{"formula": "HfZn", "sg": "P4/nmm", "xc": "r2SCAN meta-GGA", "density of states within about 0.2 eV of the Fermi level [states/eV per atom]": 0.611, "mean Fermi velocity [10⁵ m/s]": 3.795}
{"formula": "Sc2Ni2Te", "sg": "P-6m2", "case": "keeping the Y2Ni2Te lattice", "xc": "LDA+U+SOC", "net moment [μB/atom]": 0.04}
{"formula": "4H-SiC", "sg": "P63mc", "case": "started as P63mc", "xc": "LC-ωPBE", "calculated band gap [eV]": 8.11, "expt.": "band gap 3.26 eV (4H, below 5 K)"}
{"formula": "CdRhNiTl", "sg": "F-43m", "xc": "HISS", "remark": "without LO-TO splitting", "top optical phonon [cm-1]": 179}
{"formula": "Sc2AlGa", "sg": "P4/mmm", "xc": "SG4", "elastic Debye temperature [K]": 384.7}
{"formula": "RbCrTeS", "sg": "Cm", "xc": "DFT (PBEsol)", "remark": "doubtful", "mean electron mass [m_e]": 0.40}
{"formula": "H2HgNCl", "sg": "Pmma", "case": "uniaxial [010] strain of -1%", "xc": "r2SCAN+D3(BJ)", "volume [Å³/atom]": 15.0}
{"formula": "MgLa2InN", "sg": "P4/mmm", "xc": "HSE06 hybrid DFT", "density of states within about 0.2 eV of the Fermi level [states/eV per atom]": 0.195, "shear modulus (Hill average) [GPa]": 46.49, "Young's modulus (Hill average) [GPa]": 114.7, "elastic constant C11 [GPa]": 146.2, "elastic constant C12 [GPa]": 28.22, "elastic constant C13 [GPa]": 54.11}